| Crystal | Space group | Theory | Result |
|---|---|---|---|
| CdZn$_{4}$S$_{4}$Se | R3m | PET-OMAD-S (machine-learned potential) | elastic stiffness constant C$_{44}$ 24.45 GPa |
| HfZr$_{2}$CN$_{2}$ | I4mm | SevenNet-l3i5 (machine-learned potential) | elastic stiffness constant C$_{44}$ 118.8 GPa |
| Ca$_{4}$In$_{4}$Sb$_{3}$As | R3m | PET-OMAD-S (machine-learned potential) | elastic stiffness constant C$_{44}$ 35.62 GPa; maximum zone-centre phonon frequency ω$_{max}$ of the modelled cell 196.7 cm⁻¹; mixing enthalpy with respect to R3m CaInSb and R3m CaInAs 7.704 meV per atom; Poisson's ratio (Hill) 0.204; polycrystalline longitudinal sound velocity 3.934 km s⁻¹; aggregate shear-wave velocity V$_{S}$ 2.399 km s⁻¹ |
| Na2BaMgN2O8 | P-3 | MACE-MPA-0+D3(BJ) (machine-learned potential) | elastic stiffness constant C$_{44}$ 35.48 GPa; maximum zone-centre phonon frequency ω$_{max}$ of the modelled cell 1035 cm⁻¹; Poisson's ratio (Hill) 0.274; polycrystalline longitudinal sound velocity 5.555 km s⁻¹; aggregate shear-wave velocity V$_{S}$ 3.101 km s⁻¹; Θ$_{D}$ (elastic) 451.6 K |